First-principles data

Q: What does rVV10 give for SSeSi (Ima2, No. 46) (4 GPa) (remark: without LO-TO splitting)?
A: The top optical phonon is 564 cm-1.

Q: What does DFT (LDA) give for AsN6PZn4 (Cm, No. 8)?
A: The energy of formation is -0.66 eV/atom.